When the aqueous cleavage of the Si-N bond of Si(OH)2-NH in the ring Si(OH)2NH(SiH2NH) (a cluster model of silicon nitride) by water (associative pathway in pure water, 3 extra explicit H2O) is calculated with r2SCAN-D4/SMD//B3LYP-D4 (remark: this method missed its lab check; in ωB97M-V/SMD it lies below a neighboring minimum, so is no barrier from that side), the ΔG(TS2, Si–N cleavage + 3 H transfers) vs. separated reactants at 25 °C is 19.8 kJ mol⁻¹.
We ran LC-ωPBE-D3(BJ)/SMD//B3LYP-D4 on the aqueous cleavage of the Si-N bond of Si(NH2)3-NHSi(OH)3 (a cluster model of silicon nitride) by OH⁻ (3 further explicit waters, etchant at 1 mol/L, associative path) (remark: this method missed its lab check; in ωB97M-V/SMD it lies below a neighboring minimum, so is no barrier from that side) and found that its relative Gibbs energy of TS2 (2 H transfers, 25 °C, separated reactants = 0) is 34.0 kJ mol⁻¹ and its Gibbs free energy of the fourth transition state (H transfer) relative to the separated reactants at 25 °C is 0.6 kJ mol⁻¹.
We ran LC-ωPBE-D3(BJ)/SMD//B3LYP-D4 on HF attack on the germanium model cluster GeH2(OH)-GeH3 with Ge–Ge bond rupture in aqueous solution (extra explicit waters: 3, etchant: 1 M, mechanism: associative) (remark: this method missed its lab check; no saddle was found, so a constrained structure stands in for it; in ωB97M-V/SMD it lies below a neighboring minimum, so is no barrier from that side) and found that its ΔG(separated reactants → TS2) for Ge–Ge bond cleavage at 25 °C is 155.3 kJ mol⁻¹.
When the aqueous oxidation of the In-P bond of In(OH)2(H2O)-PH2 (a cluster model of InP) by H2O2 with H3O⁺ (3 further explicit waters, etchant at 1 mol/L, its parts already together, multistep oxidation) is calculated with PBE0-D3(BJ)/SMD//B3LYP-D4 (remark: this method missed its lab check; no saddle was found, so a constrained structure stands in for it; includes the metal's uptake of water; the metal may hold too few waters), the ΔG‡(TS2) with respect to the separated reactants for In–O bond formation at 25 °C is -332.6 kJ mol⁻¹.
When the scission of the Si-N bond of Si(NH2)2F-NHSiH3 (a Si3N4 model cluster) by OH⁻ in aqueous solution (1 further explicit water, etchant at 1 mol/L, associative path) is calculated with ωB97M-V/SMD//B3LYP-D4 (remark: this method missed its lab check; in ωB97M-V/SMD it lies below a neighboring minimum, so is no barrier from that side; with so few waters the separated reactants lie too high, so the etchant seems too reactive), the Gibbs free energy change from the isolated reactants to the second transition state (hydrogen transfer) at 25 °C is 16.6 kJ mol⁻¹ and the free energy of the third transition state (Si-N bond breaking with hydrogen transfer) with respect to the isolated reactants at 25 °C is 15.2 kJ mol⁻¹.
When Si-O bond breaking by H2O, with assistance from H3PO4, in the water-solvated Si(OSiH3)(OH)2-OSiH3 cluster model of SiO2 (extra explicit waters: 3, etchant: 1 M, mechanism: associative) is calculated with ωB97M-V/C-PCM//B3LYP-D4 (remark: this method missed its lab check; in ωB97M-V/SMD it lies below a neighboring minimum, so is no barrier from that side), the relative Gibbs energy of TS2 (2 H transfers, 25 °C, separated reactants = 0) is 90.9 kJ mol⁻¹ and the free energy of the third transition state (Si-O bond breaking with hydrogen transfer) with respect to the isolated reactants at 25 °C is 84.9 kJ mol⁻¹.
We ran PBE0-D3(BJ)/SMD//B3LYP-D4 on the GeH(GeH3)2-SiH3 + HO2⁻ reaction in aqueous solution (Ge–Si bond oxidation, SiGe cluster model) (3 extra explicit H2O, [etchant] = 1 M, multistep oxidation pathway) (remark: this method missed its lab check; the vibrations don't confirm a saddle) and found that its G_rel(TS2) at 25 °C (Ge–Si bond rupture, isolated reactants = 0) is 44.2 kJ mol⁻¹.
When the aqueous cleavage of the Si-O bond of SiH(OSiH3)2-OSiH3 (a cluster model of hydrogen silsesquioxane) by HF (3 further explicit waters, etchant at 1 mol/L, associative path) is calculated with r2SCAN-D4/SMD//B3LYP-D4 (remark: this method missed its lab check; in ωB97M-V/SMD it lies below a neighboring minimum, so is no barrier from that side), the Gibbs free energy change from the isolated reactants to the second transition state (hydrogen transfer) at 25 °C is 40.6 kJ mol⁻¹.